Simulation summary

## hexagonal AlTi2C (space group P6_3/mmc, hexagonal), MAX-phase structure, in shear on (0001) along [1-100], other stresses relaxed
r²SCAN results
bond distance r_Ti–Al (bond with the largest elongation, shear strain 11.5%): 3.265 Å
bond distance r_Ti–Al (bond with the largest elongation, shear strain 12.2%): 3.310 Å
bond distance r_Ti–Al (bond with the largest elongation, shear strain 12.7%): 3.341 Å
bond distance r_Ti–Al (bond with the largest elongation, shear strain 13.1%): 3.375 Å
bond distance r_Ti–Al (bond with the largest elongation, shear strain 14%): 3.452 Å